## Cu<sub>2</sub>HgGa<sub>2</sub>S<sub>5</sub> in Cm, no. 8
DFT-PBEsol results
formation energy from the elements: -0.52 eV atom⁻¹

## Pb2NbN3 in C2/c
PET-MAD-S 1.6 (machine-learned potential) results
formation energy from the elements: -0.23 eV atom⁻¹

## Ti5Mo in P6/mmm
DFT (LDA) results
remark: doubtful: it includes the strain energy of another functional's geometry
formation energy from the elements: 0.05 eV atom⁻¹

## CdAlSbTe in R3m, no. 160
SevenNet-l3i5 (machine-learned potential) results
formation energy from the elements: -0.31 eV atom⁻¹

## ordered AlP<sub>0.2</sub>Sb<sub>0.8</sub> in I-4, no. 82
SCAN results
formation energy from the elements: -0.30 eV atom⁻¹

## FePdN2 in I-42d
DFT-PBEsol results
formation energy from the elements: 0.19 eV atom⁻¹

## VTe<sub>2</sub> in P-6m2, no. 187
r²SCAN+rVV10 results
formation energy from the elements: -0.40 eV atom⁻¹

## Ca<sub>2</sub>IrBiO<sub>6</sub> in R-3, no. 148
DFT (LDA) results
remark: doubtful: it includes the strain energy of another functional's geometry
formation energy from the elements: -2.16 eV atom⁻¹

## Cs<sub>2</sub>BaZn<sub>2</sub>S<sub>4</sub> in C2/m, no. 12
SevenNet-0+D3(BJ) (machine-learned potential) results
formation energy from the elements: -1.33 eV atom⁻¹

## Sn<sub>2</sub>Ta<sub>2</sub>Se<sub>7</sub>Te in Pm, no. 6
PET-OMAD-S (machine-learned potential) results
remark: doubtful: it includes the strain energy of another functional's geometry
formation energy from the elements: -0.47 eV atom⁻¹

## ordered Sn<sub>0.2</sub>Ge<sub>0.8</sub>S in C2/m, no. 12
SevenNet-l3i5 (machine-learned potential) results
formation energy from the elements: -0.23 eV atom⁻¹

## CuInSbTe<sub>4</sub> in Imma, no. 74
PBEsol+D3(BJ) results
remark: doubtful: it includes the strain energy of another functional's geometry
formation energy from the elements: -0.01 eV atom⁻¹

## VZrCN in R3m
PET-OMAD-S (machine-learned potential) results
formation energy from the elements: -1.10 eV atom⁻¹

## Si<sub>7</sub>Ge<sub>5</sub> in Cm, no. 8
DFT-PBEsol results
formation energy from the elements: 0.20 eV atom⁻¹

## AgCoS<sub>2</sub> in P6<sub>3</sub>/mmc, no. 194
DFT-PBEsol results
formation energy from the elements: -0.38 eV atom⁻¹

## ordered InP<sub>0.375</sub>Sb<sub>0.625</sub> in Cm, no. 8, Cm order with 54% unlike pairs
MS-B86bl results
remark: doubtful: it includes the strain energy of another functional's geometry
formation energy from the elements: -0.12 eV atom⁻¹